Computed values

| formula | space group | method | theoretical band gap [eV] | lab value |
|---|---|---|---|---|
| tetragonal Ru₄Ir₅ | I4/mmm | r²SCAN | 0.00 | - |
| rhombohedral Cs₄MgBr₆ | R3̄c | HSE06 | 5.21 | - |
| Ag2GaBS4 | I-4 | HSE06 | 2.79 | - |
| triclinic Tl₂SiSe₃ | P1̄ | G0W0 with spin-orbit coupling | 2.49 | Tl2SiSe3 (phase not stated): band gap = 2.1 eV |
| rhombohedral Ba₂₄Bi₁₅VO₆₄ | R3m | HSE06 | 3.02 | - |
| Ca3Al2As4 | C2/c | HSE06 | 1.69 | - |
| cadmium tin diphosphide chalcopyrite | - | DD-RSH-CAM with spin-orbit coupling | 1.16 | band gap = 1.17 eV (chalcopyrite, direct, lowest interband transition A) |
| PbBi12O20 | I23 | r²SCAN | 2.24 | - |